First-principles data

## CoTlSi (P21/m)
GGA-PBEsol results
density of states within about 0.2 eV of the Fermi level: 0.570 states/eV per atom
shear modulus (Hill average): 34.12 GPa
Young's modulus (Hill average): 91.89 GPa
Poisson's ratio (Hill average): 0.347
longitudinal speed of sound in a polycrystal: 3.824 km/s
transverse speed of sound in a polycrystal: 1.852 km/s

## TiSn2 (I4/mmm)
GGA-PBEsol results
density of states within about 0.2 eV of the Fermi level: 1.054 states/eV per atom
mean Fermi velocity: 4.034 10⁵ m/s
Drude plasma energy (mean over directions): 5.239 eV
Drude plasma energy (in the basal plane): 5.413 eV
Drude plasma energy (along c): 4.872 eV
resistivity times mean free path, ρλ (mean over directions): 9.386 10⁻¹⁶ Ω m²